CoFe$_{5}$Rh$_{2}$ in I4/mmm, no. 139 by r²SCAN -> magnetisation 2.18 T, spin polarisation at Fermi level 1 %
Bi$_{5}$FO$_{7}$ in C2/m, no. 12 by r2SCAN+rVV10 -> theoretical least direct gap with spin-orbit coupling 2.65 eV
Cr$_{2}$Ir$_{5}$V in Immm, no. 71 by r²SCAN -> colour CIELAB (L*) 84, colour CIELAB (a*) 0.00, colour CIELAB (b*) -1, colour CIELAB (C*) 1
Mg$_{5}$PtZn$_{4}$ in P4/mmm, no. 123 by r²SCAN -> nearest neighbours (Mg–Pt) 2.73 Å, nearest neighbours (Mg–Zn) 2.80 Å
Ir$_{2}$Ni$_{2}$Rh$_{5}$ in P$\bar{1}$, no. 2 by r²SCAN -> site moments (Ni) 0.68 μB, site moments (Ir) 0.12 μB
Pd6InGa in P4/mmm by r²SCAN -> mean Bader basin volume (Pd) 16.0 Å³, mean Bader basin volume (In) 14.6 Å³, mean Bader basin volume (Ga) 12.0 Å³
As$_{2}$BaCu$_{2}$Sr in P$\bar{3}$m1, no. 164 by r²SCAN -> states at the Fermi level 0.061 per eV per atom
Ba$_{4}$OPt in C2/c, no. 15 by r2SCAN+rVV10 -> volume 40.9 Å³/atom
Mo$_{4}$Ni$_{4}$O$_{19}$ in P1, no. 1 by HSE -> theoretical least direct gap 2.19 eV
Ca5V3O12Cl in P63/m by r²SCAN -> bulk over shear modulus 2.12, longitudinal sound speed 6.10 km/s, transverse sound speed 3.28 km/s, mean sound speed 3.67 km/s, Debye temperature 450 K, minimum lattice thermal conductivity 1.2 W/(m K)
IrSSb in P2$_{1}$/c, no. 14 by r²SCAN -> theoretical least direct gap with spin-orbit coupling 1.28 eV
F$_{2}$O$_{2}$Te in P4/mmm, no. 123 by r2SCAN+rVV10 shifted to the HSE06 gap -> theoretical onset above band gap 1.61 eV, onset of direct absorption at 10 per μm 5.37 eV, direct absorption at 589 nm 0.00 per μm, efficiency of an ideal solar cell 0.5 μm thick by direct absorption 0.2 %
La2OTe2 in Ibam by r2SCAN+rVV10 shifted to the HSE06 gap -> theoretical onset above band gap 1.11 eV, onset of direct absorption at 10 per μm 3.02 eV, direct absorption at 589 nm 1.4 per μm, efficiency of an ideal solar cell 0.5 μm thick by direct absorption 11.2 %
Sc6IrP2 in P-62m by r²SCAN -> log moment slope with log volume 0.34, hydrostatic bulk modulus 97.0 GPa
AlCaCl$_{6}$Na in P312, no. 149 by r2SCAN+rVV10 -> formation energy -2.21 eV/atom
Ca$_{3}$SbTe in Cmce, no. 64, Mössbauer hyperfine parameters of 121Sb by r2SCAN+rVV10 -> isomer shift against InSb (Sb) 1.53 mm/s, quadrupole coupling (Sb) -3.45 mm/s, field gradient Vzz (Sb) 7.88 ×10²¹ V/m², field gradient's asymmetry (Sb) 0.09
FeTi$_{2}$ in I4/mmm, no. 139 by r²SCAN -> hydrostatic bulk modulus 73.6 GPa
I$_{4}$Rb$_{2}$Te in I4/mmm, no. 139 by r2SCAN+rVV10 -> electron density of states mass 2.3 m_e, effective density of conduction states at 300 K 8.7e+19 per cm³, distance to the next conduction band 0.87 eV, hole mass 4.4 m_e, hole density of states mass 7.5 m_e, effective density of valence states at 300 K 5.1e+20 per cm³
Zr3Ta3FeGa2 in P-62m by r²SCAN -> electrons per atom (filled shells, Ga 4s) 1.1, band centre from the Fermi level (filled shells, Ga 4s) -6.52 eV, electrons per atom (filled shells, Ga 4p) 2.5, band centre from the Fermi level (filled shells, Ga 4p) -2.18 eV
Cl$_{2}$O$_{3}$RbSeY in P$\bar{1}$, no. 2 by r²SCAN -> distance to the next valence band 0.01 eV
Mg$_{11}$Y$_{3}$ in Immm, no. 71 by r²SCAN -> colour CIELAB (L*) 82, colour CIELAB (a*) -1, colour CIELAB (b*) 0.00, colour CIELAB (C*) 1
Sc3HfFe8 in R3m by r²SCAN -> theoretical band gap with spin-orbit coupling 0.00 eV
Ca$_{2}$Ge$_{4}$Ir$_{3}$Pt in P$\bar{4}$m2, no. 115 by r²SCAN -> electrons per atom (filled shells, Ge 4p) 2.9, band centre from the Fermi level (filled shells, Ge 4p) -4.16 eV
La$_{7}$Sn in Fm$\bar{3}$m, no. 225 by r²SCAN -> theoretical band gap 0.00 eV